Computed values

* C9H8N12O8 in P-1, triclinic: r²SCAN+rVV10 electron occupation of the 2p subshell per carbon atom 2.4, band center ε_2p − E_VBM of occupied C states -5.32 eV, electron occupation of the 1s subshell per hydrogen atom 0.6, band center ε_1s − E_VBM of occupied H states -7.12 eV, electron occupation of the 2p subshell per oxygen atom 4.3, band center ε_2p − E_VBM of occupied O states -3.52 eV
* Na2BiScS4 in P2/m, monoclinic: r2SCAN electron effective mass m* 1.10 m₀
* Ba2CaCu3F14 in C2/c, monoclinic: r2SCAN average QTAIM charge of Ba 1.77 e, average QTAIM charge of Ca 1.71 e, average QTAIM charge of Cu 1.65 e, average QTAIM charge of F -0.73 e
* LaZnBi2 in I4/mmm, tetragonal: r²SCAN+rVV10 density of states at the Fermi energy including spin-orbit interaction 0.41 per eV per atom
* AgHgTeI in R3m, rhombohedral: r²SCAN+rVV10 Ag–Te nearest-neighbor distance 2.73 Å, Hg–Te nearest-neighbor distance 2.77 Å, Ag–I nearest-neighbor distance 2.86 Å
* CsCaDyBr6 in P-31c: r²SCAN+rVV10 density of states effective mass for electrons 12 m₀, conduction-band effective DOS at room temperature 1.1e+21 per cm³, energy distance from the lowest conduction band to the next 0.00 eV, hole effective mass mh* 5.2 m₀, hole DOS mass mdh 11 m₀, effective density of states in the valence band at room temperature 8.6e+20 per cm³
* V6InGe in Pm-3, cubic: r2SCAN electron occupation of the 3d subshell per vanadium atom 3.9, V 3d-band center vs. EF (occupied states) -1.49 eV, electron occupation of the 5s subshell per indium atom 1.2, In 5s-band center vs. EF (occupied states) -6.85 eV, electron occupation of the 5p subshell per indium atom 2.8, In 5p-band center vs. EF (occupied states) -2.78 eV
* Cs2HgB9Se9 in P-1: r2SCAN energy above the hull (EAH) 0.0 meV per atom, cohesive energy of the solid 4.36 eV per atom, crystallographic density Dx 3.89 g/cm3, formation enthalpy with spin-orbit coupling -0.537 eV per atom